Calculated properties

Compound  Case  Theory  Remark  ΔE‡ relative to the adsorbed reactants [eV]
α-quartz SiO2(10-10) at 7.6 vicinal silanol groups/nm²  etch step (*O)3Si(OH) + HF(g) + NH3(g) → (*O)2SiF(OH) + *OH + NH3(g) (HF breaking the Si-O back bond, with NH3 as the proton's relay), cell area 1.31 nm²  HSE06-D3(BJ)//r2SCAN+rVV10  r2SCAN+rVV10 missed its lab check on barriers; a higher saddle may lie on the way; a proton is already shared or passed in the adsorbed state  1.99